## VTaO4 [P-4m2]
PET-OMat-S (machine-learned potential) results
wavenumber of the lowest-lying optical phonon at the Brillouin zone centre (negative if imaginary): -54.34 cm⁻¹

## Ca4P2O [I4/mmm]
LDA results
wavenumber of the lowest-lying optical phonon at the Brillouin zone centre (negative if imaginary): 107.1 cm⁻¹

## InAs, +2.25% biaxial strain parallel to (110)
SevenNet-l3i5 (machine-learned potential) results
wavenumber of the lowest-lying optical phonon at the Brillouin zone centre (negative if imaginary): 189.4 cm⁻¹

## C [Fd$\bar{3}$m, No. 227], +2% biaxial strain parallel to (110)
PET-OMat-S+D3(BJ) (machine-learned potential) results
wavenumber of the lowest-lying optical phonon at the Brillouin zone centre (negative if imaginary): 1193 cm⁻¹

## Ga$_3$AlSr$_4$Si$_4$H$_4$ [P3m1, No. 156]
r2SCAN results
wavenumber of the lowest-lying optical phonon at the Brillouin zone centre (negative if imaginary): 92.35 cm⁻¹

## cubic SrF$_2$ [Fm$\bar{3}$m, No. 225], ε$_{biax}$ = +2% in the (110) plane, all other strains zero
PBE+D3(BJ)+SOC results
wavenumber of the lowest-lying optical phonon at the Brillouin zone centre (negative if imaginary): 197.2 cm⁻¹

## BN [Fmm2], +1.5% biaxial strain in the (010) plane, other dimensions held
rev-vdW-DF2 results
wavenumber of the lowest-lying optical phonon at the Brillouin zone centre (negative if imaginary): 749.5 cm⁻¹

## Cr$_2$WN$_3$ [P$\bar{6}$m2, No. 187]
PET-OMat-S (machine-learned potential) results
wavenumber of the lowest-lying optical phonon at the Brillouin zone centre (negative if imaginary): 102.9 cm⁻¹

## CrMoO6 [P4mm], on the lattice of WMoO6
SevenNet-0 (machine-learned potential) results
wavenumber of the lowest-lying optical phonon at the Brillouin zone centre (negative if imaginary): -382.3 cm⁻¹

## Li2AgSb [Cmcm], +0.8% biaxial strain in the (001) plane
LDA results
wavenumber of the lowest-lying optical phonon at the Brillouin zone centre (negative if imaginary): 25.97 cm⁻¹

## K$_2$ClBr [R$\bar{3}$m, No. 166], ε$_{biax}$ = +2.25% in the (0001) plane, all other strains zero
PET-OMat-S (machine-learned potential) results
wavenumber of the lowest-lying optical phonon at the Brillouin zone centre (negative if imaginary): 70.81 cm⁻¹

## NbTeF$_2$ [P4/mmm, No. 123]
PBE results
remark: doubtful
wavenumber of the lowest-lying optical phonon at the Brillouin zone centre (negative if imaginary): 77.23 cm⁻¹

## CdZn3O4 [P3m1], +4.5% uniaxial strain along [0001], other dimensions held
PET-OMAD-S+D3(BJ) (machine-learned potential) results
wavenumber of the lowest-lying optical phonon at the Brillouin zone centre (negative if imaginary): 49.92 cm⁻¹

## GaAlN$_2$ [P3m1, No. 156], -2% biaxial strain parallel to (11$\bar{2}$0)
r2SCAN+rVV10 results
wavenumber of the lowest-lying optical phonon at the Brillouin zone centre (negative if imaginary): 188.0 cm⁻¹

## MoTiN$_2$ [P$\bar{3}$m1, No. 164]
PET-OMat-S (machine-learned potential) results
wavenumber of the lowest-lying optical phonon at the Brillouin zone centre (negative if imaginary): 192.0 cm⁻¹

## Bi$_3$Te$_2$Se [P$\bar{3}$m1, No. 164]
PET-OMat-S+D3(BJ) (machine-learned potential) results
wavenumber of the lowest-lying optical phonon at the Brillouin zone centre (negative if imaginary): 19.51 cm⁻¹